Simulation summary

* Au3GaSn (P21/m), (001) surface, 8.6 Å film: r2SCAN E_vac − E_F 4.43 eV
* tetragonal Ta-Mo-Co compound Ta2MoCo (P4/mmm, tetragonal), (110) face, d_slab = 8.9 Å: SG4 E_vac − E_F 4.56 eV
* orthorhombic Zr-Ni-In compound Zr2Ni2In (Cmmm, orthorhombic), (110) face, d_slab = 15.0 Å: r2SCAN E_vac − E_F 3.68 eV
* Mg3Zn2In, (110) film, about 9 Å thick (on the ordered crystal's own axes), with Li for the outermost Mg: SG4 E_vac − E_F 3.59 eV